Simulation summary

crystal & symmetry & method & remark & enthalpy of mixing ΔH_mix from the Cccm end members BaGa2Se2Te2 and BaGa2S2Te2 [meV/atom] \\
\hline
BaGa2SeSTe2 & Ama2, orthorhombic & PBEsol+D3(BJ) & doubtful: it includes the strain energy of another functional's geometry & 0.991 \\